First-principles data

Q: What does r2SCAN meta-GGA give for Zr2Ni2AlSb (I-42d) (remark: signs depend on the cell's orientation)?
A: The Pockels tensor component r41 is -3.76 pm/V and the Pockels tensor component r63 is -3.63 pm/V.

Task: estimate the r2SCAN and r2SCAN+rVV10 result for Si₂SeS₃ (#8) (remark: signs depend on the cell's orientation).
Answer: Pockels tensor component r21 -0.03 pm/V, Pockels tensor component r51 0.03 pm/V, Pockels tensor component r42 -0.03 pm/V and Pockels tensor component r31 0.02 pm/V

Q: What does r2SCAN meta-GGA give for Na3PS4 (I-43m) (remark: signs depend on the cell's orientation)?
A: The Pockels tensor component r41 is -2.68 pm/V.

Task: estimate the r2SCAN and r2SCAN+rVV10 result for Y₂Ag₂Te₃Se (#8) (remark: signs depend on the cell's orientation).
Answer: Pockels tensor component r33 -3.04 pm/V, Pockels tensor component r11 2.52 pm/V, Pockels tensor component r51 -1.14 pm/V, Pockels tensor component r53 -0.88 pm/V, Pockels tensor component r31 -0.84 pm/V and Pockels tensor component r23 -0.78 pm/V